We ran LDA on a (100) film of WIr (about 11 Å thick, with Ru for the outermost Ir) and found that its work function Φ is 5.06 eV.

We ran PBEsol on the (110) surface of half-Heusler TiNiSn in F-43m (10.4 Å film) and found that its work function Φ is 4.35 eV.

We ran LDA on the (010) surface of Pt2Mo-type VNi2 in Immm (8.9 Å film) and found that its work function Φ is 4.37 eV.

When the (10-10) facet of Nb2CO in R-3m (film thickness 4.6 Å) is calculated with PBE, the work function Φ is 4.31 eV.